When the reaction HfCl4 → HfCl3* + Cl* at a full inhibitor layer of (dimethylamino)trimethylsilane (bound by SiMe3(NMe2) → SiC3H9* + C2H6N*; 1.1 per nm²) on 0.25 ML O(hcp)/Ru(0001) in the (2×2) phase (cell footprint 1.76 nm²) is calculated with rev-vdW-DF2//r²SCAN+rVV10 (remark: not checked against measurements), the transition-state energy (relative to the separated reactants) is -1.54 eV, the activation barrier (from the adsorbed state) is 0.26 eV, the shift of the transition-state energy by the inhibitor (inhibited less uninhibited surface, each at its best site) is 0.36 eV and the reaction energy (from the separated reactants to the adsorbed products) is -1.58 eV.
We ran HSE06-D3(BJ)//r²SCAN+rVV10 on the reaction Ru(EtCp)2 → C14H17Ru* + H* (by C-H scission; Ru(EtCp)2 = bis(ethylcyclopentadienyl)ruthenium) at a full inhibitor layer of bis(dimethylamino)dimethylsilane (bound by SiMe2(NMe2)2 + H* → SiC4H12N* + C2H7N; 2.0 per nm²) on amorphous MoO3 with 4.1 OH per nm² (a model of molybdenum's native oxide) (1.46 nm² cell) (remark: not checked against measurements; a structure isn't fully relaxed; from a constrained structure, not a true saddle; its electronic state is in doubt; one patch of a glass that a learned potential made) and found that its transition-state energy (relative to the separated reactants) is 1.30 eV, its activation barrier (from the adsorbed state) is 2.11 eV and its shift of the transition-state energy by the inhibitor (inhibited less uninhibited surface, each at its best site) is 1.31 eV.
We ran optB88-vdW//r²SCAN+rVV10 on the reaction Ru(dmbd)(CO)3 → Ru(dmbd)(CO)2* + CO (Ru(dmbd)(CO)3 = tricarbonyl(2,3-dimethylbutadiene)ruthenium) on hydroxylated (0001) face of hexagonal wurtzite ZnO with OH in bridging positions at 5.6 groups per nm² (cell footprint 1.08 nm²) (remark: r2SCAN+rVV10 missed its lab check on barriers; the polar slab has an unscreened field) and found that its transition-state energy (relative to the separated reactants) is 0.39 eV.
We ran rev-vdW-DF2//r²SCAN+rVV10 on the reaction Ta(NMe2)5 → Ta(NMe2)4* + NMe2* (Ta(NMe2)5 = pentakis(dimethylamido)tantalum) at a full inhibitor layer of acetic acid (bound by AcOH → C2H3O2* + ½ H2; 5.2 per nm²), less one molecule per cell, on pristine cubic TaN(100), distorted (cell footprint 1.54 nm²) (remark: not checked against measurements; from a constrained structure, not a true saddle; its electronic state is in doubt; the ideal slab's distortion is peculiar to this cell) and found that its transition-state energy (relative to the separated reactants) is 0.98 eV, its activation barrier (from the adsorbed state) is 1.90 eV and its shift of the transition-state energy by the inhibitor (inhibited less uninhibited surface, each at its best site) is 2.99 eV.
We ran optB88-vdW//r²SCAN+rVV10 on the reaction Ta(NtBu)(NMe2)3 → C10H26N4Ta* + H* (by C-H scission; Ta(NtBu)(NMe2)3 = (tert-butylimido)tris(dimethylamido)tantalum) at a full inhibitor layer of butanethiol (bound by BuSH → C4H9S* + ½ H2; 6.1 per nm²), less one molecule per cell, on bare W(110) (1.48 nm² cell) (remark: not checked against measurements; from a constrained structure, not a true saddle; the reference layer relaxed to a lower form) and found that its transition-state energy (relative to the separated reactants) is 2.23 eV, its activation barrier (from the adsorbed state) is 3.20 eV and its shift of the transition-state energy by the inhibitor (inhibited less uninhibited surface, each at its best site) is 5.49 eV.
When the reaction Ru(EtCp)2 → C14H17Ru* + H* (by C-H scission, on the surface's metal atoms; Ru(EtCp)2 = bis(ethylcyclopentadienyl)ruthenium) at a full inhibitor layer of butanethiol (bound by BuSH → C4H9S* + ½ H2; 5.0 per nm²), less one molecule per cell, on O-precovered Mo(110) (θ = 0.5 ML, threefold hollows, 2×1 structure) (cell footprint 1.82 nm²) is calculated with rev-vdW-DF2//r²SCAN+rVV10 (remark: not checked against measurements; an unconfirmed saddle; the reference layer relaxed to a lower form), the transition-state energy (relative to the separated reactants) is 1.71 eV, the activation barrier (from the adsorbed state) is 2.28 eV and the shift of the transition-state energy by the inhibitor (inhibited less uninhibited surface, each at its best site) is 1.93 eV.
When the reaction MoO2(acac)2 → C10H13MoO6* + H* (by C-H scission, on the surface's metal atoms; MoO2(acac)2 = bis(acetylacetonato)dioxomolybdenum) on clean TiN(100) surface (cell footprint 1.78 nm²) is calculated with rev-vdW-DF2//r²SCAN+rVV10 (remark: r2SCAN+rVV10 missed its lab check on barriers; crowded by its periodic images), the transition-state energy (relative to the separated reactants) is -3.39 eV.
We ran optB88-vdW//r²SCAN+rVV10 on the reaction O-H* + TiI4 → O-TiI3* + HI at a full inhibitor layer of (dimethylamino)trimethylsilane (bound by SiMe3(NMe2) + H* → SiC3H9* + C2H7N; 2.8 per nm²), less one molecule per cell, on amorphous SiO₂ with 4.1 OH per 100 Å² of surface (cell footprint 1.45 nm²) (remark: not checked against measurements; one patch of a glass that a learned potential made; the slab has a lower form) and found that its transition-state energy (relative to the separated reactants) is 0.16 eV, its activation barrier (from the adsorbed state) is 0.93 eV, its shift of the transition-state energy by the inhibitor (inhibited less uninhibited surface, each at its best site) is 0.67 eV, its reaction energy (from the separated reactants to the adsorbed products) is -0.19 eV and its reaction energy (from the separated reactants to the separated products) is 0.01 eV.